{"compound": "O vacancy with 2 N in place of 2 O beside it near the interface of amorphous Al2O3 on bixbyite In2O3(001)", "system": "at a depth of 0.0 Å from interface 1 in bixbyite In2O3", "method": "TASK", "remark": "one site in one model; a metastable level in HSE06; involves a charge at which two N have bonded as N2 or its anion; includes a wider rearrangement of the stack; the same calculation in HSE06 missed its lab check", "charge-transition level (+6/+5) above the valence band edge of bixbyite In2O3 [eV]": 0.74, "charge-transition level (+5/+4) above the valence band edge of bixbyite In2O3 [eV]": 0.17}